AlCl₃/Mo(111); detailed balance with unit sticking on optB88-vdW//rev-vdW-DF2 (remark: the same calculation in rev-vdW-DF2 missed its lab check on binding energies); log10(k$_{des}$/s⁻¹) at 200 °C -23.2; log10(k$_{des}$/s⁻¹) at 300 °C -16.2; log10(k$_{des}$/s⁻¹) at 400 °C -11.4
Si(001)-(2×1) surface terminated with hydrogen except at the reaction site, band of the rock of SiH3 bonded to Ge (2 modes per cell) at the reacting site after the step SiH3CH3(g) → SiH3* + CH3* (at neighbouring atoms of two dimers in one row (bare Ge and bare Ge)), 2.4 nm² cell; rev-vdW-DF2 (remark: the product may have lower forms); intensity-weighted average harmonic wavenumber 489 cm-1
Si$_3$Ge:In (P-4m2, [In] = 2.5×10²⁰ cm⁻³, 2.08% of Ge sites), ordered alloy, periodic array of neutral dopants, at the undoped r2SCAN lattice, no spin-orbit coupling; LAK on r2SCAN geometries (remark: not checked against measurements); energy of the conduction valley at 0.33 of the way from Γ to Z relative to the band edge (undoped host) 0.156 eV; change on doping in the energy of the conduction valley at 0.33 of the way from Γ to Z relative to the band edge -0.009 eV
O-precovered Ru(0001) (0.25 ML, hcp sites, 2×2), N atom (bonded to 2 C and Hf, and to Ru of the surface) of intact adsorbed HfCp(NMe2)3, coverage 0.99 per nm²; r2SCAN+rVV10; d$_{min}$(N–C) 1.46 angstrom; d$_{max}$(N–C) 1.47 angstrom; d(N–Hf) 2.36 angstrom; length of the N-Ru bond to the substrate 2.23 angstrom; z − z(top heavy atom of the adsorbate-free surface) 1.3 angstrom
amorphous Ga-Zn oxide (Ga:Zn = 5:1), Ga atom (with a share of the trapped electrons; neighbours O at 1.86, 1.90 and 1.97 Å; nearest metal Zn at 2.46 Å; 3.35 Å from the defect) at interstitial H (charge -1; as a hydroxyl; nearest metals Ga at 2.3 Å, Zn at 2.8 Å, Ga at 3.0 Å, Ga at 3.1 Å and Ga at 3.1 Å); r2SCAN meta-GGA (remark: not checked against measurements; a learned potential made the glass; metals trap two of the electrons, and in HSE06 such forms are almost never as stable as charge +1; without the cell's charged background, about 0.2 eV higher per unit of positive charge; with the core hole its sign may differ); Ga 1s BE shift (initial state only) vs. mean Ga BE of the defect-free film -0.37 eV; change in the atom's initial-state Ga 1s binding energy on introducing the defect -0.68 eV
pair of neutral Co atoms in vacuum, lowest electronic state found, classical scattering by the repulsive part of the potential, by centre-of-mass energy; scalar-relativistic PBE0 (remark: not checked against measurements); momentum transfer cross-section σ$_{mt}$ at a collision energy of 100 eV 3.04 Å²; momentum transfer cross-section σ$_{mt}$ at a collision energy of 300 eV 1.90 Å²; momentum transfer cross-section σ$_{mt}$ at a collision energy of 1000 eV 1.04 Å²; momentum transfer cross-section σ$_{mt}$ at a collision energy of 3000 eV 0.558 Å²
Pca2_1 ZrO$_2$ (011) slab in vacuum (12 cation layers), polar axis c, with 1 × (OH⁻ added on the positive face and H⁺ added on the negative face) per 38 Å² cell; r2SCAN+rVV10 (remark: not checked against measurements); interlayer separation Δz between cation planes 7 and 8 (plane 1 at the positive polar surface) 1.785 angstrom; interlayer separation Δz between cation planes 8 and 9 (plane 1 at the positive polar surface) 1.810 angstrom; interlayer separation Δz between cation planes 9 and 10 (plane 1 at the positive polar surface) 1.767 angstrom; interlayer separation Δz between cation planes 10 and 11 (plane 1 at the positive polar surface) 1.875 angstrom; interlayer separation Δz between cation planes 11 and 12 (plane 1 at the positive polar surface) 1.622 angstrom
amorphous Si3N4 with 4.3 NH2 and 4.3 NH per nm², C atom (bonded to 3 H and N; one of 8 alike) of intact adsorbed Sn(NMe2)4, coverage 0.86 per nm²; PBEsol ΔSCF on r2SCAN+rVV10 geometries (remark: not checked against measurements; one small patch, and a learned potential made the glass; the surface is metastable, as it has a lower form; partly dissociated, with a bond stretched by over 18%; a bond of the surface opens); carbon 1s binding energy minus that of carbon bonded to 3 hydrogen atoms and one nitrogen atom in gaseous Sn(NMe2)4 -0.92 eV
the aqueous cleavage of the Si-N bond of Si(NH2)3-NHSiH3 (a cluster model of silicon nitride) by two HF, 3 further explicit waters, etchant at 1 mol/L, its parts already together, associative path; r2SCAN-D4/SMD//B3LYP-D4 (remark: this method missed its lab check); relative free energy ΔG of the adduct INT3 at 25 °C with the separated reactants as reference -103.3 kJ mol⁻¹; free energy of the adduct INT4 relative to the isolated reactants at 25 °C -69.2 kJ mol⁻¹; ΔG(TS5) vs. separated reactants (H transfer, 25 °C) -67.1 kJ mol⁻¹; ΔG(INT5, adduct) at 25 °C relative to separated reactants -66.3 kJ mol⁻¹; relative free energy of TS6 (Si-N scission, 25 °C, isolated reactants = 0) -57.2 kJ mol⁻¹; relative Gibbs energy of the post-reaction complex (25 °C, separated reactants as zero) -109.9 kJ mol⁻¹
[Pd(C$_2$H$_3$N$_3$)(H$_2$O)$_3$]²⁺ complex in water, square planar, singlet, ligand bound by 1 ring N, protonated at ring N; ligand, in any protonation state: 1,2,4-triazole; ωB97M-V/SMD//B3LYP-D4 with 12 explicit outer waters; Σq_IAO(outer H2O) 0.55 e
Ir (iridium) (space group Fm-3m, #225), W diffusion via vacancies, on Ir's site, paired with a vacancy of Ir; RPBE on r2SCAN geometries (remark: not checked against measurements); activation energy for migration in three dimensions 2.89 eV; highest saddle-point energy for solute jumps, relative to the most stable solute–vacancy pair 2.89 eV; impurity–vacancy binding energy (positive if attractive) -0.08 eV
wurtzite-phase ZnO (0001) layer between two grounded Si-terminated CoSi$_2$ (111) contacts, 8 cation planes thick, fluorite-type CoSi2 strained to fit the film, abrupt single-domain model, at the interface that the polarization points toward; r2SCAN+rVV10 (remark: not checked against measurements; an electrode reconstructed); density of atomic contacts across the interface between film-side Zn and electrode-side Si 19.4 per nm²; minimum distance between Zn in the film and Si in the electrode 2.47 angstrom; mean separation of film Zn and electrode Si atoms in contact across the interface 2.69 angstrom; density of atomic contacts across the interface between film-side Zn and electrode-side Co 8.3 per nm²; minimum distance between Zn in the film and Co in the electrode 2.69 angstrom; mean separation of film Zn and electrode Co atoms in contact across the interface 2.69 angstrom
Si–N bond cleavage in Si(OH)$_3$-NHSiH$_3$ (a silicon nitride cluster model) by HF$_2$⁻ with NH$_4$⁺ in aqueous solution, 3 further explicit waters, etchant at 1 mol/L, its parts already together, associative path; LC-ωPBE-D3(BJ)/SMD//B3LYP-D4 (remark: this method missed its lab check; ωB97M-V's Si-N barriers are far below those from measured etch rates); overall free-energy barrier ΔG‡ (25 °C, largest climb from the reactants or any earlier minimum) 54.0 kJ mol⁻¹; log10 k (Eyring, per bond, k in s⁻¹, 25 °C, 1 M preassociated etchant) 3.3
amorphous InGaZnO4 (cooled at 3 K/ps), Ga atom (bonded to 4 O; 2.96 Å from the defect) at interstitial H (charge -1; as H on metal; nearest metals Zn at 1.6 Å, Zn at 1.8 Å, Ga at 2.8 Å, Ga at 3.0 Å and In at 3.1 Å); LAK on r2SCAN geometries (remark: such values missed their lab check; a learned potential made the glass; usually not the lowest form at this charge); ⁷¹Ga quadrupole coupling C_Q (eQV_zz/h) 13.5 MHz
amorphous indium gallium zinc oxide with an atomic ratio of In:Ga:Zn = 2:1:3, Zn atom (neighbours O at 1.92, 1.99 and 2.00 Å; nearest metal Zn at 2.80 Å; 3.41 Å from the defect) at an O vacancy (charge +2; the missing O was bonded to 2 In, 1 Ga and 1 Zn; nearest metals In at 2.2 Å, Ga at 2.3 Å, In at 2.3 Å, Zn at 2.9 Å and Zn at 3.4 Å); LAK on r2SCAN geometries (remark: such values missed their lab check; a learned potential made the glass; includes a lasting rearrangement of the glass); QCC C_Q for Zn-67 34.3 MHz; asymmetry parameter η of the electric field gradient tensor 0.25
TiN(111) with a full O layer on the sites of the next N layer and one third of the O terminated by H, versus amorphous HfO$_2$ (6.7 OH/nm²), initial uptake of tetrakis(dimethylamido)hafnium after the inhibitor (dimethylamino)trimethylsilane (100 Pa; a layer with a one-molecule gap in each cell wherever it stays), precursor at 10 Pa; transition-state theory on r2SCAN+rVV10 (no better than guessing on published processes) (remark: this method missed its lab check on sticking probabilities; first steps on ideal surfaces, not a film's selectivity; one patch of a glass that a learned potential made; this approach missed its lab check on selectivity; uptake on HfO2 is rough; uptake on oxidised TiN is rough); decades of uptake selectivity, oxidised TiN over HfO$_2$, at 150 °C 0.0; decades of uptake selectivity, oxidised TiN over HfO$_2$, at 250 °C 0.0
gas-phase dissociation BBr3(PMe3)⁺ → BBr2(PMe3) + Br⁺; ωB97M-V//ωB97X-D3(BJ) (remark: not checked against measurements); ΔE of dissociation at 0 K 6.79 eV
an isolated pair of neutral B and Mn atoms, lowest electronic state found, relative to the separate atoms; scalar-relativistic MP2 (remark: not checked against measurements); pair potential V(r) at r = 0.8 Å 51.36 eV; pair potential V(r) at r = 1 Å 15.94 eV; pair potential V(r) at r = 1.1 Å 8.769 eV; pair potential V(r) at r = 1.2 Å 4.559 eV; pair potential V(r) at r = 1.3 Å 1.660 eV; pair potential V(r) at r = 1.6 Å 0.850 eV
aqueous [Ru(C$_2$O$_4$)(H$_2$O)$_4$]⁺/[Ru(C$_2$O$_4$)(H$_2$O)$_4$] redox couple, ligand, in any protonation state: oxalate; ωB97M-V/SMD//B3LYP-D4 with 12 explicit outer waters (remark: the method's mean absolute error on like measurements is 0.19 V); standard-state reduction potential referenced to SHE -0.03 V
aqueous-phase scission of the Si-C linkage by HF$_2$⁻ in the SiF$_3$-CH$_3$ cluster representing an organosilicate low-κ dielectric, 3 further explicit waters, etchant at 1 mol/L, associative path; PBE0-D3(BJ)/SMD//B3LYP-D4 (remark: this method missed its lab check); overall free-energy barrier ΔG‡ (25 °C, largest climb from the reactants or any earlier minimum) 116.6 kJ mol⁻¹; log10 of the reaction rate per bond in 1/s from the Eyring equation at 25 °C with 1 M etchant -7.6
tetragonal (P4mm) PbZr$_{0.5}$Ti$_{0.5}$O$_3$(001) sandwiched between short-circuited Cu(001) electrodes, 17 cation planes thick, ending in (Zr,Ti)O2, ordered alloy, fcc Cu strained to fit the film, abrupt single-domain model, planes counted from the interface that the polarization points away from; r2SCAN+rVV10 (remark: not checked against measurements); Fermi-level density of states of cation layer 7 4.6e-06 per eV per cation; Fermi-level density of states of cation layer 8 3e-07 per eV per cation; Fermi-level density of states of cation layer 9 2.3e-06 per eV per cation; Fermi-level density of states of cation layer 10 5.6e-07 per eV per cation; Fermi-level density of states of cation layer 11 3.3e-05 per eV per cation; Fermi-level density of states of cation layer 12 9e-06 per eV per cation
charge-compensated La-doped tetragonal Hf$_{0.5}$Zr$_{0.5}$O$_2$ (P42/nmc) with La on 6.25% of cation sites and vacancies on 1.56% of O sites, clamped to the polar phase's (001) plane at -2% biaxial strain, in its own lowest orientation, one quasi-random Hf15Zr15La2O63 cell; HSE06 on r2SCAN+rVV10 geometries (remark: not checked against measurements); computed electronic band gap (counting any defect levels) 5.5 eV
sinoite (disilicon dinitride oxide), $\mathrm{Ge_{Si}}$ defect, charge -1, spin 1/2, about C1 symmetry, nucleus: N with 2 Si at 1.69 to 1.70 Å and 1 Ge at 1.89 Å, 1.89 Å from the atom with the most spin; r2SCAN on HSE06 geometries (remark: this charge is never the stable one); ¹⁴N quadrupole coupling constant e²qQ/h -2.29 MHz; Voronoi atomic spin population ρ 0.046 electrons
Sn-doped rutile TiO$_2$ (1 Sn replacing Ti in 8 formula units), (110) film clamped to the lattice of MoO2, space group Cm, the ideal rutile cell's axes a ≤ b, single domain at 0 K and fixed strain; DFT (PBEsol) (remark: the same calculation in r2SCAN+rVV10 missed its lab check; the cell is polar, so this may be a frozen ferroelectric's response; undoped rutile TiO2 comes out much too soft); through-thickness large-signal dielectric constant κ for a ±1 MV/cm field swing 89.8; out-of-plane induced polarization at 1 MV/cm 7.86 μC cm⁻²; out-of-plane energy storage density at 1 MV/cm 3.74 J/cm³